Computed values

| formula | symmetry | case | functional | remark | result |
|---|---|---|---|---|---|
| cubic Y2O3 | Ia-3 | F on O's site next to Hf on Y's site, charge 0, on the Y site with 6 O at 2.25 to 2.33 Å, atom: F with 4 Y at 2.28 to 2.44 Å and 5 O at 2.56 to 2.66 Å, part of the defect | r2SCAN | - | net Bader charge on F in the ground state -0.86 e |
| zinc-blende SiGe | F-43m | P on Si's site next to interstitial F, an ordered alloy, charge 0, Cs symmetry, local vibrational mode: the 2nd highest of 7, mostly of atoms other than the defect's F and P | HSE06 at r2SCAN's lattice | - | harmonic vibrational frequency (64-site supercell, single k-point) 436 cm⁻¹ |
| H loss from cyclo[CH(CH2CH3)CH2CH2CH2CH2]* to the surface, giving cyclo[C(CH2CH3)CH2CH2CH2CH2]* + H*, on Rh(100) | - | - | rev-vdW-DF2 | not checked against measurements | surface reaction energy ΔE, each adsorbate in its own cell 0.05 eV |
| exchange reaction HfH2F2(g) + BH3(g) → HfH3F(g) + BH2F(g) | - | - | CCSD(T)//ωB97X-D3(BJ) | not checked against measurements | H(products) − H(reactants) at 298 K 97.9 kJ/mol |
| non-crystalline Al2O3 with OH, in reconstructed form | - | recoil ejection of H from the surface, kick along the outward normal to the H atom, which has 1 H-O bond to the surface and is outermost, 1.11 nm² cell at 0 K | r2SCAN molecular dynamics | not checked against measurements; a weaker kick sends it skimming sideways, and might free it in the end; a learned potential made the glass; from the kinematics of one elastic head-on hit from behind, so not a sputtering threshold | minimum He ion energy needed to transfer the threshold recoil energy 10.4 eV; minimum Ne ion energy needed to transfer the threshold recoil energy 37.1 eV; minimum Ar ion energy needed to transfer the threshold recoil energy 69.9 eV; minimum Kr ion energy needed to transfer the threshold recoil energy 143 eV; minimum Xe ion energy needed to transfer the threshold recoil energy 222 eV; electron energy Ee required to produce the threshold recoil in a head-on elastic collision 3.08 keV |
| cubic AlSb | - | H_Sb defect, neutral, H relaxed off the site, like an interstitial beside a vacancy | PBEsol | - | shortest H–Al distance among the neighbors of H and of its initial site 1.63 Å; H–Al distance for the 2nd to 3rd nearest Al atoms among the neighbors of H and of its initial site 2.86 Å; d(H–Al) for the 4th closest Al atom among the neighbours of H and of its initial site 3.50 Å; d(H–Sb) for the 2 closest Sb neighboring H or its starting site 3.53 Å |
| a-Nb2O5 | - | one triplet O2 molecule | r2SCAN on r2SCAN+rVV10 geometries | not checked against measurements; a learned potential made the glass; the search can miss sites where the gas takes an electron or reacts; in some cells what the saddle joins is unconfirmed, or the top is approximate, as no saddle converged, or a lower path may be missing | median permeation activation energy EP (5 cells, maximum along the most favorable pathway through the glass, measured from the free gas) 1.74 eV |
| unpassivated Si(111) surface in the 2×2 adatom–rest-atom structure | - | O atom (in C2H4O2; bonded to H and C) of reacted acetic acid (inserted into a surface Si-Si bond), coverage 0.65 per nm² | r2SCAN ΔSCF on r2SCAN+rVV10 geometries | the real surface's full reconstruction is left out; other products may be lower | O 1s binding energy (referenced to the vacuum level of the adsorbate-free surface, calibrated to one measured line) 536.65 eV |
| a-TiSi2O6 | - | reaction Si-O + NH3 → Si-NH2 + H-O of one molecule with one Si-O bond, at one 1.66 Å bond picked for a low transition state, with the attacked Si bonded to 4 O, and the leaving O to 1 Si and 1 Ti at an angle of 142° to the bond | r2SCAN+rVV10 | a learned potential made the glass; other bonds change too; the highest of 2 saddles; rough, as the saddle's unstable mode wasn't resolved; counted from a lower form of the glass | zero-point correction to ETS, with the free gas and the empty glass as reference 0.13 eV |
| one H2O molecule on free-standing monolayer h-BN with a triangular 16-atom hole (ten B and six N) whose 12 rim atoms are replaced by O | - | the relaxed defect's two sides differ, and one is called the upper, at the transition state for passing through | r2SCAN+rVV10 | - | 7th highest harmonic vibrational frequency of the guest with the sheet fixed 122 cm⁻¹ |
| CO-precovered Ir(111) (5.6 CO per nm²) with adsorbed Ir(CH2CHCH2)(CO)3 | - | 1.61 nm² cell | r2SCAN+rVV10//rev-vdW-DF2 | the same calculation in rev-vdW-DF2 missed its lab check on clean surfaces; a bond is so stretched that an adsorbate may be little more than its pieces; a ligand is bound by another atom than usual; an adsorbed state may be short-lived; it may split as it lands | adsorption energy difference from the bare surface (positive if weaker) 0.64 eV |
| chlorinated (-111) facet of m-HfO2 carrying 9.2 Cl per square nanometre | - | reaction Hf(CH3COO)* + 3 Cl* → Hf vacancy + HfCl3(CH3COO)(g) at a top Hf atom (originally bonded to 4 O and 3 Cl), 1.31 nm² cell | r2SCAN+rVV10 | not checked against measurements; includes the strain of a crowded layer; may include a rearrangement of the surface | energy required for desorption of the etch product 2.43 eV |